DFT results

r²SCAN gives interstitial H in amorphous In-Zn oxide (In:Zn = 1:2) (156-atom sample no. 3) (remark: a learned potential made the glass; not checked against measurements; the RPA puts such levels lower in energy; the trap may ionise in a larger cell) a depth of the thermodynamic transition level ε(+1/-1) below the CBM, using the most stable site for each charge of -0.90 eV. RPBE//rev-vdW-DF2 gives the elementary step BH2OC(CF3)(CHC(CF3)(O))* → BHOC(CF3)(CHC(CF3)(O))* + H* over the Rh(211) slab (remark: the top lies below the separated reactants or products) a barrier height from the adsorbed reactant to the transition state of -0.25 eV and a transition-state energy relative to the gas-phase reactant of -0.83 eV. transition-state theory on HSE06-D3(BJ)//r2SCAN+rVV10 gives butanethiol adsorbed on β-Si3N4(0001) with 6.0 OH and 6.0 NH per nm² (1.50 nm² cell) (remark: not checked against measurements; the slab has a lower form) an Arrhenius activation energy for molecular desorption (250 °C) of 0.53 eV, a log10 k_des (k_des in s⁻¹) for desorption of the intact molecule at 150 °C of 10.7, a log10 k_des (k_des in s⁻¹) for desorption of the intact molecule at 250 °C of 11.9 and a log10 k_des (k_des in s⁻¹) for desorption of the intact molecule at 350 °C of 12.7. transition-state theory on r2SCAN+rVV10 predicts that the reaction O-H* + MoF6 → O-MoF5* + HF at a full inhibitor layer of acetic acid (bound by AcOH + OH* → C2H3O2* + H2O; 3.4 per nm²), less one molecule per cell, on amorphous SiO2 with 4.1 OH/nm² (supercell area 1.45 nm², p_gas = 10 Pa) (remark: not checked against measurements; one patch of a glass that a learned potential made; the slab has a lower form; with estimated vibrations) has a log10 of the net turnover frequency in s⁻¹ at 250 °C, neglecting competing reactions of -3.6, a log10 of the net turnover frequency in s⁻¹ at 400 °C, neglecting competing reactions of -2.8 and a log10 of the net turnover frequency in s⁻¹ at 550 °C, neglecting competing reactions of -2.2. HSE06 on r2SCAN+rVV10 geometries predicts that a T-phase (P42/nmc) Hf0.5Zr0.5O2 (001) film with 6 layers of metal ions and vacuum on both sides (indexed with a = 3.6 Å, b = 3.6 Å, c = 5.2 Å, alternating Hf/Zr planes, -3% in-plane biaxial strain, unpassivated) (remark: not checked against measurements; the k-mesh can miss a band edge) has an EA (bulk band edge, mean of both faces) of 2.82 eV. binary-encounter-Bethe (BEB) theory on Hartree-Fock orbitals with an ωB97M-V threshold predicts that gaseous TaF2Cl2 (name: dichlorodifluorotantalum) (remark: not checked against measurements; Hartree-Fock's electronic state may differ from DFT's) has a Maxwellian electron-impact ionization rate coefficient at T_e = 2 eV of 2.1e-16 m³/s, a Maxwellian electron-impact ionization rate coefficient at T_e = 3 eV of 1.6e-15 m³/s, a Maxwellian electron-impact ionization rate coefficient at T_e = 5 eV of 1.2e-14 m³/s and a Maxwellian electron-impact ionization rate coefficient at T_e = 10 eV of 6.7e-14 m³/s. r²SCAN predicts that one Cl atom replacing one O atom in amorphous In-Ga-Zn oxide (In:Ga:Zn atomic ratio 10:1:1) (averaged over sites, E_F = CBM, ½Cl2 and ½O2 references) (remark: a learned potential made the glass; not checked against measurements; some sites trap no further electrons) has a formation energy of the defect in the +1 charge state of 1.18 eV. transition-state theory with Eckart tunneling on ωB97M-V//ωB97X-D3(BJ) predicts that the ligand redistribution ZrF4(g) + SiH2Cl2(g) → ZrClF3(g) + SiH2ClF(g) (remark: not checked against measurements) has a log10 of the high-pressure-limit rate constant (cm³ molecule⁻¹ s⁻¹) at 100 °C of -18.7, a log10 of the high-pressure-limit rate constant (cm³ molecule⁻¹ s⁻¹) at 200 °C of -17.7, a log10 of the high-pressure-limit rate constant (cm³ molecule⁻¹ s⁻¹) at 300 °C of -17.1 and a log10 of the high-pressure-limit rate constant (cm³ molecule⁻¹ s⁻¹) at 400 °C of -16.6. r2SCAN+rVV10 predicts that lone Zn atom on a substrate-free pristine 1H-WS2 single layer (remark: this method missed its lab check) has an E_ads at the most favorable site, referenced to the isolated atom, positive for binding of 0.17 eV, a transition-state energy for penetration relative to the free atom of 6.05 eV, a most favourable site energy per Zn atom relative to bulk Zn of 1.52 eV and an energy at the through-sheet saddle point with respect to bulk zinc of 7.74 eV. LAK + Boltzmann transport with a constant mean free path gives TaRuSi (space group Ima2) (r2SCAN structure, axes c < a < b) (remark: the same calculation in r2SCAN missed its lab check; so anisotropic that a polycrystal's value can lie far from the mean) a weak-field ordinary Hall coefficient at 295 K with the magnetic field along the a axis of -15.9 ×10⁻¹⁰ m³/C, an initial slope dρ_H/dB of the ordinary Hall resistivity for B ∥ b at 295 K (negative if electron-like) of -6.35 ×10⁻¹⁰ m³/C, an ordinary weak-field Hall coefficient at 295 K with the field along the c axis (negative for electron-like carriers) of -4.08 ×10⁻¹⁰ m³/C and an ordinary Hall coefficient R_0 in the weak-field limit at 295 K, averaged over directions (negative for electron-like carriers) of -8.78 ×10⁻¹⁰ m³/C. HSE predicts that V_O with added F near the a-HfO2/a-InGaZnO4 interface (in the amorphous HfO2, 1.1 Å away from interface 1) (remark: one site in one model; includes a wider rearrangement of the stack; not checked against measurements) has a dissociation energy for release of a free F atom, defect charge q = +1 in both initial and final states of 7.38 eV. r²SCAN gives the 13 O atoms (those within 4 Å of the defect) at an O vacancy (charge +2; the missing O was bonded to 1 In, 1 Ga and 1 Zn; nearest metals Zn at 2.1 Å, In at 2.5 Å, Ga at 3.0 Å, Ga at 3.1 Å and Ga at 3.5 Å) in melt-quenched amorphous InGaZnO4 (quench rate 270 K/ps) (remark: not checked against measurements; a learned potential made the glass; without the cell's charged background, about 0.2 eV higher per unit of positive charge) an average defect-induced change in the initial-state O 1s binding energy of the same atoms of 0.29 eV. r2SCAN ΔSCF on r2SCAN+rVV10 geometries predicts that an S atom (in a molecule with no bond to the surface; bonded to H and C) of intact adsorbed PhSH on amorphous Al2O3 with 7.2 OH groups/nm² (surface coverage 0.90 nm⁻²) (remark: its lab check passed, but had no case like this; one small patch, and a learned potential made the glass; the surface is metastable, as it has a lower form) has a S 2p3/2 binding energy (referenced to the vacuum level of the adsorbate-free surface, calibrated to one measured line) of 169.52 eV. ωB97M-V/C-PCM//B3LYP-D4 gives the aqueous oxidation of the Si-Si bond of SiH2(OH)-SiH2PH2 (a cluster model of phosphorus-doped silicon) by HO2⁻ (3 further explicit waters, etchant at 1 mol/L, multistep oxidation) (remark: this method missed its lab check) an activation free energy at 25 °C (largest rise from the reactants or any earlier minimum) of 27.9 kJ mol⁻¹ and a base-10 logarithm of the per-bond Eyring rate in s⁻¹ at 25 °C and an etchant concentration of 1 mol L⁻¹ of 7.9. HSE06-D3(BJ) on r2SCAN+rVV10 geometries gives one H atom on free-standing monolayer h-BN with a divacancy (remark: r2SCAN+rVV10 missed the one such barrier measured; only between two bound sites, not for getting free; leaving the opening costs more; partly strain, at r2SCAN+rVV10's lattice constant) an energy barrier from its landing spot through the sheet to the opposite side of 0.00 eV. r2SCAN+rVV10 predicts that a T-phase (P4mm) BaTiO3 (001) layer between two grounded Cr (001) contacts (17 cation planes thick, ending in TiO2, bcc Cr strained to fit the film, abrupt single-domain model, planes counted from the interface that the polarization points away from) (remark: not checked against measurements) has a g(E_F) for cation layer 1 of 0.46 per eV per cation, a g(E_F) for cation layer 2 of 0.0077 per eV per cation, a g(E_F) for cation layer 3 of 0.020 per eV per cation, a g(E_F) for cation layer 4 of 0.00040 per eV per cation, a g(E_F) for cation layer 5 of 0.0015 per eV per cation and a g(E_F) for cation layer 6 of 2.2e-05 per eV per cation. PBEsol on r2SCAN geometries predicts that vacancy-mediated migration of Li in WC (tungsten monocarbide) (space group P-6m2) (on the W sublattice, in a pair with one W vacancy) (remark: not checked against measurements; activation energies built on it missed their lab check) has a barrier to migration parallel to the (001) plane of 3.07 eV, an upper bound on the migration barrier for three-dimensional diffusion of 4.14 eV and a highest saddle-point energy for solute jumps, relative to the most stable solute–vacancy pair of 0.78 eV. RPBE on rescaled r2SCAN geometries gives a free-standing 1.09 nm thick (110) film of Ir (iridium) (space group Fm-3m) (conduction along [1-10] at 300 K, 8 atomic planes thick) (remark: not checked against measurements; a lower magnetic state may have been missed; functionals differ widely on its moments) a conductance per unit width in the ballistic limit of 23.3 G₀/nm, a specific ballistic conductance G_b/A of 1.64 ×10¹⁵ S/m², a bulk-normalized ballistic conductance per area of 0.822 and an electrical conductivity normalized to the bulk value for the same constant relaxation time of 0.562. a collision-limit estimate on CCSD(T)//PBE0-D3(BJ) gives the gas-phase reaction B(NHtBu)3 → B(NHtBu)2 + NHtBu (remark: not checked against measurements) a log10 of the upper limit to the high-pressure-limit rate constant (s⁻¹) at 200 °C of -30.8, a log10 of the upper limit to the high-pressure-limit rate constant (s⁻¹) at 300 °C of -21.6 and a log10 of the upper limit to the high-pressure-limit rate constant (s⁻¹) at 400 °C of -15.2. RPA@PBEsol//r2SCAN+rVV10 gives SiMe3Cl adsorbed on Si(111), with one H on each top Si atom (intact molecule, surface coverage 0.87 nm^-2) (remark: not checked against measurements) an adsorption energy (negative if bound) of -0.22 eV. r²SCAN gives Pca21-phase ZrO2 with scandium on 6.25% of its cation sites, 1.56% of its O sites vacant to compensate and a further 1.56% vacant without compensation (zero pressure, one Zr30Sc2O62 SQS) (remark: not checked against measurements) an arithmetic mean of the Voigt and Reuss bulk moduli of 201 GPa and a polycrystalline shear modulus in the Hill approximation of 98 GPa. r²SCAN gives an O atom (bonded to 1 In and 2 Ga; 2.64 Å from the defect) at interstitial H (charge +1; as a hydroxyl; nearest metals Ga at 2.4 Å, Ga at 2.4 Å, Zn at 2.4 Å, Ga at 2.7 Å and Zn at 2.8 Å) in amorphous oxide with a metal composition of In:Ga:Zn = 1:2:1 (remark: such values missed their lab check; a learned potential made the glass; the sign means little, as η is near 1) a NQCC C_Q for ¹⁷O of 5.18 MHz and a quadrupole asymmetry parameter η of 0.96. optB88-vdW//rev-vdW-DF2 gives the reaction CH3CH2C(O)CHCHCHCH* + O* → CH3CHC(O)CHCHCHCH* + OH* on the Ni(111) surface (remark: not checked against measurements; close to its periodic image, so may depend on the cell's size) a reaction energy relative to isolated adsorbed species, without coadsorbate interactions of 0.07 eV. HSE06 on r2SCAN+rVV10 geometries gives antipolar orthorhombic Hf0.5Zr0.5O2 (space group Pbca) in which gadolinium and cerium substitute for 12.5% and 6.25% of the cations, respectively, and 3.12% of the oxygen sites are left empty to compensate (zero pressure, one Hf13Zr13Gd4Ce2O62 SQS) (remark: not checked against measurements; the polar phase is strongly distorted; a more distorted form of the stress-free polar phase is lower; the antipolar phase is strongly distorted) a relative energy with respect to the ferroelectric Pca2_1 phase of -12.5 meV per formula unit. r²SCAN predicts that wurtzite AlN co-doped with 25% Mg and 25% Hf on the cation sublattice, with the dopants restricted to every other basal plane (fully relaxed Al24Mg12Hf12N48 supercell, single-domain) (remark: not checked against measurements) has a piezoelectric coefficient e33 of 1.96 C/m2, a piezoelectric coefficient e31 of -0.52 C/m2, a piezoelectric coefficient e15 of -0.33 C/m2 and an e31,f of -1.66 C/m2. r2SCAN+rVV10 predicts that a Si dangling bond (backed by three Si, a centre of the Pb family) near the interface of SiO2 on Si(110) (0.7 Å into the Si from interface 2, total charge 0, reaction: Si• + HF → Si-F + H) (remark: one path at one site in one model; the released atom ends up bonded, not free; an end point may not be fully relaxed; more than one step, with one saddle converged; not checked against measurements) has a barrier height for the reverse reaction of 1.03 eV. r²SCAN gives H_i in a-In-Zn-O (In:Zn = 2:1) (model 3 (168 atoms/cell), Fermi level at E_C, reservoir ½H2) (remark: a learned potential made the glass; the activation energy is too high, to judge by measurements) a sum of the lowest formation energy and the long-range migration barrier, charge +1 of -0.35 eV. rev-vdW-DF2 gives the reaction AlH3(N(CH3)3)(g) + 1/2 [RhCl3]2(g) → RhAl(s) + N(CH3)3(g) + 3 HCl(g) (remark: this method missed its lab check, putting depositions too far uphill) an electronic reaction energy ΔE_r of -3.82 eV, a Gibbs reaction energy at 200 °C, all gases at 1 bar each of -5.30 eV, a Gibbs reaction energy at 300 °C, all gases at 1 bar each of -5.59 eV and a Gibbs reaction energy at 400 °C, all gases at 1 bar each of -5.88 eV. transition-state theory on optB88-vdW//r2SCAN+rVV10 (no better than guessing on published processes) gives the initial uptake of MoCl5 after the inhibitor 3-hexyne (100 Pa; a layer with a one-molecule gap in each cell wherever it stays) on pristine Pt(111) compared to a-SiO2 with a surface OH density of 4.1 per nm² (partial pressure of the precursor: 10 Pa) (remark: r2SCAN+rVV10 missed its lab check on sticking probabilities; first steps on ideal surfaces, not a film's selectivity; one patch of a glass that a learned potential made; the limits are for a further step that takes 1 s or no time; the slab has a lower form; this approach missed its lab check on selectivity; uptake on Pt(111) is rough; uptake on SiO2 may be too low) a lower limit of log10 r_uptake(Pt(111)) − log10 r_uptake(SiO2) at 250 °C of -5.8, a lower limit of log10 r_uptake(Pt(111)) − log10 r_uptake(SiO2) at 400 °C of -8.1, a lower limit of log10 r_uptake(Pt(111)) − log10 r_uptake(SiO2) at 550 °C of -9.1, an upper limit of log10(R_Pt(111)/R_SiO2) for uptake at 250 °C of 0.0, an upper limit of log10(R_Pt(111)/R_SiO2) for uptake at 400 °C of 0.4 and an upper limit of log10(R_Pt(111)/R_SiO2) for uptake at 550 °C of 0.9. PBEsol ΔSCF on r2SCAN+rVV10 geometries gives a surface Ru atom (bonded to O and 9 Ru, and to O of the adsorbate; 1.1 Å below the adsorbate-free surface's top heavy atom; one of 2 alike) beside reacted N2O (split into N2 (on Ru) and O (on Ru)) on Ru(0001)-(2×2) with 0.25 ML of O in hcp sites (surface coverage 0.99 nm⁻²) (remark: other products may be lower) a Ru 3d5/2 BE (vs. E_F, one-point calibration to experiment) of 280.27 eV and a ΔBE(Ru 3d5/2) vs. the substrate peak of 0.28 eV. PBEsol on r2SCAN geometries gives Sc on Cu's site at the coherent twin boundary on (111) in Cu (copper) (space group Fm-3m) (remark: not checked against measurements) an E_seg at the site nearest the fault plane, negative for binding of -0.010 eV and a segregation energy at the lowest-energy site near the fault (negative = bound) of -0.020 eV. ωB97M-V/C-PCM//B3LYP-D4 gives the aqueous oxidation of the Si-H bond of Si(SiH3)2F-H (a cluster model of silicon) by peracetic acid (3 further explicit waters, etchant at 1 mol/L, multistep oxidation) (remark: this method missed its lab check; the change with temperature is unreliable) a base-10 logarithm of the per-bond Eyring rate in s⁻¹ at 80 °C and an etchant concentration of 1 mol L⁻¹ of -4.0.